Simulation summary

compound & case & functional & result \\
\hline
C11b MoSi$_{2}$ (112)[1$\bar{1}$0] symmetric tilt GB with Co on Mo sites & with 2.44 solute atoms per square nanometre & r²SCAN & minimum Co-Si internuclear distance 2.32 angstrom; Bader charge on the cobalt solute -0.34 e; increase in normal expansion over the pure, solute-free grain boundary -0.03 angstrom \\
substitutional Co (Si site) at the (110) twin boundary of NiSi in the MnP structure & with 1.47 solute atoms per square nanometre & r²SCAN & minimum Co-Si internuclear distance 2.32 angstrom; minimum Co-Ni internuclear distance 2.43 angstrom; Bader charge on the cobalt solute 0.09 e; increase in normal expansion over the pure, solute-free grain boundary -0.05 angstrom; cobalt solute magnetic moment 1.57 μB \\